Computed values

With LAK on r²SCAN+rVV10 geometries, we obtain for 2H-stacked MoS2 (P63/mmc) in which carbon substitutes for 2.08% of the sulfur atoms (impurity density 7.7×10²⁰ cm⁻³) (non-SOC calculation, bulk layered phase, ordered array of charge-neutral dopants, undoped lattice constants from r2SCAN+rVV10) (remark: not checked against measurements; the valence band edge is ill-defined) a calculated mean energy of the in-gap dopant band (VBM = 0) of 0.48 eV, a calculated E_bottom(in-gap impurity band) − EV of 0.44 eV, a calculated high-energy edge of the impurity band in the forbidden gap, measured from the top of the valence band of 0.55 eV, a proportion of in-gap impurity band states occupied by electrons of 0.0 %, a proportion of the impurity-induced gap states residing on carbon of 19 % and a contribution from the neighbours of C to the impurity band in the band gap of 13 %. Calculations on an N atom (in C6H18N3Sn; bonded to 2 C and Sn) of the adsorbed product of the step O-H* + Sn(NMe2)4 → O-Sn(NMe2)3* + HNMe2 on hydroxylated monoclinic HfO2(-111), with 2.3 terminal OH, 2.3 bridging OH and 2.3 H2O per nm² (coverage 0.76 per nm²) with HSE06 ΔSCF on r²SCAN+rVV10 geometries (remark: not checked against measurements; the product may have lower forms) yield a ΔEB(N 1s) vs. gas-phase Sn[N(CH3)2]4 (N bonded to 2 C and Sn) of -1.01 eV. With DD-PBE0 on HSE06 geometries, we obtain for Re on Ti's site in tetragonal SrTiO3 in I4/mcm (charge +2, spin 1/2, about C1 symmetry, nucleus: Sr with 12 O at 2.64 to 2.94 Å, 3.43 Å from the atom with the most spin) (remark: some of the distortion may be the host's own; the isotropic part lacks core polarization) a ⁸⁷Sr Fermi contact constant a of -0.58 MHz and a dipolar hyperfine coupling constant T of ⁸⁷Sr (A∥ = a_iso + 2T) of -0.13 MHz. With PW6B95-D3(BJ)//ωB97X-D3(BJ), we obtain for the vapor-phase ligand metathesis of RhCl3 with GeH4 giving RhHCl2 and GeH3Cl (remark: not checked against measurements; a ground state's spin is unsure) an activation enthalpy ΔH‡ at 298 K for the triplet pathway from isolated reactants of -47.0 kJ/mol. With r²SCAN on HSE06 geometries, we obtain for manganese at the titanium position in rutile (TiO2) (charge -2, spin 5/2, about D2h symmetry, nucleus: Mn with 6 O at 2.07 to 2.11 Å, part of the defect and with the most spin) (remark: not checked against measurements) a manganese-55 quadrupolar coupling constant of 15.0 MHz. Calculations on F on O's site next to a vacancy of O in hexagonal La2O3 in P-3m1 (in its lowest form at each charge) with HSE06 (remark: the supercell may bias an open shell's anisotropy; not checked against measurements) yield a ΔE^f (q = -1, EF = Ev, hydrostatic, ΔV/V0 = -1.5%) of 68 meV, a ΔE^f (q = -1, EF = Ev, hydrostatic, ΔV/V0 = +1.5%) of -82 meV, a formation energy at -2% (001) biaxial strain relative to the unstrained crystal, charge state -1, Fermi level at the valence band maximum of 156 meV, a formation energy at +2% (001) biaxial strain relative to the unstrained crystal, charge state -1, Fermi level at the valence band maximum of -320 meV, a formation energy at -1% strain under [100] uniaxial stress relative to the unstrained crystal, charge state -1, energetically most favourable orientation, Fermi level at the valence band maximum of -36 meV and a formation energy at +1% strain under [100] uniaxial stress relative to the unstrained crystal, charge state -1, energetically most favourable orientation, Fermi level at the valence band maximum of -46 meV. With PBEsol, we obtain for atomic V on a single ZrS2 sheet (1T polytype, isolated adatom) (remark: the same calculation in r2SCAN+rVV10 missed its lab check on metal adatoms) an atomic adsorption energy with respect to the isolated atom (negative means binding) of -4.927 eV. With r²SCAN ΔSCF on HSE06 geometries, we obtain for a Si atom (bonded to 3 O at 1.59 to 1.83 Å and 1 N at 1.67 Å; 2.5 Å from the defect's centre; 1.2 Å into the amorphous SiO2 from the interface) at an O vacancy (charge +2; 0.2 Å into the amorphous SiO2 from the interface) in a stack of SiO2 on the Si3N4 substrate (remark: atoms' shifts narrowly missed their lab check; one small model of the interface; the defect has rebonded away from its first site; a final state kept from drawing electrons into an empty level; the frozen core made Si's shifts 12% too large in test molecules; includes this model's interface dipole) a Si 2p binding energy shift relative to the average inside the defect-free amorphous Si3N4 of 3.22 eV. With B3LYP-D4/C-PCM, we obtain for the third transition state in the aqueous cleavage of the Ge-Ge bond of Ge(GeH3)2F-GeH3 (a cluster model of germanium) by OH⁻ (3 further explicit waters, etchant at 1 mol/L, associative path; at this point: H transfer) a germanium–germanium separation along the bond to the leaving group of 4.140 Å and an imag. freq. (abs. value) of 1376 1/cm. Calculations on the gas-phase dissociative ionization e⁻ + NbCl4(NEtMe) → NbCl4⁺ + NEtMe + 2 e⁻ with ωB97M-V//ωB97X-D3(BJ) (remark: not checked against measurements) yield a thermochemical threshold at 0 K of 10.29 eV. With r²SCAN+rVV10//rev-vdW-DF2, we obtain for the reaction Mo(C6H6)(CO)3* → Mo(cyclo[CCHCHCHCHCH])(CO)3* + H* on Mo(110) precovered with 9.1 NH per nm² (lateral cell area: 1.75 nm²) (remark: the same calculation in rev-vdW-DF2 missed its lab check on clean surfaces' barriers; the barrier may be too high, as the path starts above the reactants' lowest state; counts from the reactant's rearranged layer; the top may be too high, as its layer is in a higher form than the reactant's; it binds differently on the clean surface) a ΔEa,app (covered − clean), with gas-phase reference states of 1.92 eV. Calculations on an In atom (neighbours O at 2.06, 2.15, 2.18, 2.19, 2.20 and 2.29 Å; nearest metal Ga at 3.00 Å; 3.15 Å from the defect) at interstitial H (charge +1; as a hydroxyl; nearest metals Ga at 2.5 Å, Ga at 2.6 Å, Ga at 2.8 Å, Ga at 2.9 Å and In at 3.1 Å) in In-Ga-O in the amorphous phase (In:Ga at. ratio 1:2) with r2SCAN (remark: such values missed their lab check, which had only other elements; a learned potential made the glass; includes a lasting rearrangement of the glass) yield a C_Q (e²qQ/h) of ¹¹⁵In of 199 MHz and an electric field gradient asymmetry parameter of 0.49. With r²SCAN ΔSCF on r²SCAN+rVV10 geometries, we obtain for a surface Al atom (bonded to 5 O, and to F of the adsorbate; 0.9 Å below the adsorbate-free surface's top heavy atom) beside intact adsorbed WF6 on bare amorphous Al2O3 (coverage 0.90 per nm²) (remark: its lab check passed, but had no case like this; one small patch, and a learned potential made the glass; partly dissociated, with a bond stretched by over 18%; at best metastable, as a reacted form is lower) an Al 2p3/2 core-level shift with respect to the substrate line of 0.34 eV, an initial-state component of the Al 2p3/2 binding energy shift with respect to the substrate line of 0.19 eV and a final-state component of the Al 2p3/2 CLS (referenced to the substrate line) of 0.15 eV. With r2SCAN, we obtain for InAs in F-43m, cubic (under uniaxial tension along [221], all other stress components relaxed) an ε_trans along [1-10] at ε_axial = +15% of -0.2 %, an ε_trans along [1-10] at ε_axial = +17.5% of -0.1 %, an ε_trans along [1-10] at ε_axial = +20% of 0.1 %, an ε_trans along [1-10] at ε_axial = +22.5% of 0.3 % and an ε_trans along [1-10] at ε_axial = +25% of 0.2 %. With PBEsol, we obtain for the band of the Si-O stretch of O bonded to Hf and Si (mixed with the bend of OH bonded to Si; one mode per cell) at the reacting site after the step O-H* + HfCl4 → O-HfCl3* + HCl on OH–Si(111) with one OH on every atop site (A_cell = 1.2 nm²) (remark: not checked against measurements; an idealized termination; the product may have lower forms; rough, from few k-points) an infrared band strength per cell, summed over the two in-plane axes of 400 km/mol. With HSE06-D3(BJ) on r²SCAN+rVV10 geometries, we obtain for a bilayer of GaSe-type Ga2SSe (S-Ga-Ga-Se from the bottom) on SnS2 in AbC AccA stacking (site letters run upward, cations lowercase and anions uppercase, layers constrained to equal in-plane lattice constants) (remark: not checked against measurements) an electrostatic potential step Δφ across the slab (vacuum above minus below) of 232.1 mV. With r²SCAN on HSE06 geometries, we obtain for a substitutional cadmium impurity in cubic diamond (C) (charge 0, spin 1, about C3v symmetry, nucleus: C with 4 C at 1.52 to 1.54 Å, 3.68 Å from the atom with the most spin, mean of 6 alike) a N↑ − N↓ in the atom's Voronoi cell of 0.010 electrons. Calculations on Co substituting for Al at the coincidence interface of Al3Sc(111) with Ti(0001) (substituting for Al 1.2 Å from the interface plane, one solute atom per 0.87 nm², matched at 1:4 surface cells, rotated by 0°, Ti strained by -1.6% and -1.6%) with r2SCAN (remark: not checked against measurements; an idealized interface, with no sites tried inside the Ti) yield a ΔE_seg from a substitutional site in bulk Al3Sc (negative = attractive) of 0.38 eV. Calculations on the aqueous cleavage of the Si-Si bond of Si(OH)3-SiH2SiH3 (a cluster model of silicon) by HF2⁻ (3 further explicit waters, etchant at 1 mol/L, associative path) with ωB97M-V/C-PCM//B3LYP-D4 (remark: this method missed its lab check) yield a Gibbs free energy of association of the separated reactants into the reactant complex at 25 °C of 6.9 kJ/mol, an activation free energy from the separated reactants to the first transition state (Si–F bond formation) at 25 °C of 47.5 kJ/mol, a ΔG(INT) vs. separated reactants (adduct, 25 °C) of 23.7 kJ/mol, a G_rel(TS2) for Si-Si scission and H transfer (T = 25 °C, isolated reactants = 0) of 42.3 kJ/mol and a ΔGPC relative to isolated reactants (T = 25 °C) of -111.1 kJ/mol. With RPBE on rescaled r²SCAN geometries, we obtain for P trapped at a vacancy of Si in WSi2 in I4/mmm, tetragonal (P coordination: 5 W + 9 Si, incl. E_f of the Si vacancy, μ_P from P2(g), μ_Si from elemental Si) (remark: not checked against measurements; vacancy energies converge slowly with the cell's size in this crystal) an energy of solution ΔE_sol (ZPE not included) of -0.19 eV and an E_sol incl. r2SCAN ZPE of -0.15 eV. With r²SCAN molecular dynamics, we obtain for one impact of a neutral 25 eV Ar atom on β-Si3N4(0001) with 6.0 NH2 and 6.0 NH per nm², after 6.0 exchanges per nm² of NH2 for Cl (incident along the normal, aimed at a point 0.1 Å from the highest Si atom, on a line that passes 1.00 Å from Cl 1.7 Å above the top and 0.10 Å from Si 0.1 Å below the top, slab at 0 K) (remark: one trajectory, not a mean) a final kinetic energy of the remaining atoms after 442 fs of 3.42 eV, a potential energy change at the end of the simulation (442 fs) of 3.88 eV and an energy lost to the surrounding solid (modeled as damping) by the end of the simulation at 442 fs of 14.90 eV. Calculations on gaseous SiMe2(SMe) (name: (methanethiolato)dimethylsilicon) with binary-encounter-Bethe (BEB) theory on G0W0 levels//ωB97X-D3(BJ) (remark: not checked against measurements) yield an electron energy at which the ionization cross section peaks of 64 eV. With optB88-vdW on rev-vdW-DF2 geometries, we obtain for an ordered monolayer of the phosphonic acid C11H23O3P (R-PO(OH)2 → RPO3H* + H*, R = undec-10-enyl, H* on a surface anion) on bare m-WO3(001) surface (remark: this kind of calculation missed its lab check; at one density or more, protons moved, so the layer isn't quite the equation's product) a preferred areal density based on per-molecule energy (1.84 versus 3.69) of 3.69 molecules/nm². With HSE06 on r²SCAN+rVV10 geometries, we obtain for Na+In co-substituted ZnO in the zinc blende structure (cation site fractions: Na 25%, In 25%) (cell and ions relaxed to zero stress, single Zn24Na12In12O48 SQS cell) (remark: not checked against measurements) a VBM position with the wurtzite VBM as zero, anion-aligned of 0.47 eV and a conduction band minimum relative to that of the wurtzite phase, anion-aligned of -0.18 eV. Calculations on an O dangling bond (backed by three Hf) near the interface of amorphous HfO2 on monolayer WS2 (1.8 Å into the amorphous HfO2 from interface 1, total charge 0, reaction: O-H + H′2 → O-H′ + HH′) with r²SCAN+rVV10 (remark: one path at one site in one model; an end point may not be fully relaxed; more than one step, with one saddle converged; not checked against measurements) yield an energy of the transition state with respect to a lone neutral passivated site and a free H2 molecule of 1.01 eV. With optB88-vdW//rev-vdW-DF2, we obtain for cyclo[CCCHCHCHCH]* + * → cyclo[CCCCHCHCH]* + H* over Rh(100) (remark: the same calculation in rev-vdW-DF2 missed its lab check) a transition-state energy relative to the adsorbed reactant of 1.67 eV. With r2SCAN, we obtain for germanium at the nickel position in NiSi2 in Fm-3m, cubic (chemical potentials bounded by the elemental phases or spontaneous vacancy formation, competing compounds not considered) (remark: not checked against measurements) a Ge impurity formation energy in the Ni-rich limit, referenced to bulk Ge of 3.64 eV and a Ge impurity formation energy in the Si-rich limit, referenced to bulk Ge of 3.30 eV. Calculations on the reaction Si-O + H2S → Si-SH + H-O of one molecule with one Si-O bond in Si36F8O68 model of FSG (SiOF) containing 7 atom % F (a single typical 1.61 Å bond between the attacked Si (bound to 4 O) and the leaving O (bound to 2 Si, bond angle 168°)) with rev-vdW-DF2 on r²SCAN+rVV10 geometries (remark: not checked against measurements; the glass is a bond-switching model) yield an insertion energy of the intact molecule from the gas phase to a site beside the bond in the empty glass of 0.25 eV. Calculations on an O atom (bonded to 1 In and 2 Ga; to 1 In, 2 Ga and 1 Zn without the defect; 2.08 Å from the defect) at an O vacancy (charge 0; the missing O was bonded to 2 In, 1 Ga and 1 Zn; nearest metals Ga at 2.2 Å, Zn at 2.2 Å, In at 2.3 Å, In at 2.6 Å and In at 3.0 Å) in amorphous In-Ga-Zn oxide (In:Ga:Zn = 2:1:1) with r2SCAN (remark: not checked against measurements; a learned potential made the glass; includes a lasting rearrangement of the glass; with the core hole its sign may differ) yield an initial-state O 1s binding energy relative to the average for oxygen in the defect-free film of 0.58 eV and a change in the atom's initial-state O 1s binding energy on introducing the defect of 0.79 eV. Calculations on a Zn atom (bonded to 4 O; 3.80 Å from the defect) at interstitial H (charge -1; as a hydroxyl; nearest metals Zn at 2.4 Å, In at 2.4 Å, Zn at 2.4 Å, In at 2.5 Å and Zn at 2.9 Å) in amorphous mixed oxide of indium, gallium and zinc in the atomic proportions 5:1:6 with HSE06 on r²SCAN geometries (remark: such values missed their lab check; a learned potential made the glass; the structure isn't a minimum in HSE06; it may ionize in a larger cell; metals trap two of the electrons, and in HSE06 such forms are almost never as stable as charge +1) yield a ⁶⁷Zn quadrupolar coupling constant C_Q of -23.5 MHz. With HSE06, we obtain for an As monovacancy near the interface of Al2O3-capped, In-terminated InAs(001) (depth 2.0 Å in InAs from interface 1, upper cation-terminated InAs(001)/Al2O3 interface) (remark: one site in one model; a metastable level; a nearby site is lower; a lower state of another sort isn't counted; includes a wider rearrangement of the stack; the defect moves or rebonds away from this site; this method missed its lab check) a thermodynamic charge transition level ε(+2/+1) referenced to the InAs valence band maximum of 0.03 eV. With PBEsol on HSE06 geometries, we obtain for N on O's site with added H (charge +6; 1.2 Å into the amorphous In3GaZn2O8 from the interface; nearest its centre are H at 1.2 Å, N at 1.2 Å and O at 1.3 Å) in a stack of amorphous HfO2 on amorphous In3GaZn2O8 (remark: atoms' shifts narrowly missed their lab check; one small model of the interface; includes a wider rearrangement of the stack; atoms move off their sites) an initial-state O 1s BE shift due to the defect for the atom with the lower of 2 distinct values 3.9 Å from its center of 0.17 eV, a defect-induced O 1s core-level binding energy shift (initial-state approximation, single atom at 3.9 Å from the defect centre, higher-valued of 2 groups there) of 0.74 eV, an initial-state Zn 2p XPS shift produced by the defect at a single atomic site 3.9 Å from its center of 0.62 eV, an initial-state In 3d XPS shift produced by the defect at a single atomic site 3.9 Å from its center of 0.58 eV and an initial-state Hf 4f XPS shift produced by the defect at a single atomic site 4.0 Å from its center of 0.89 eV.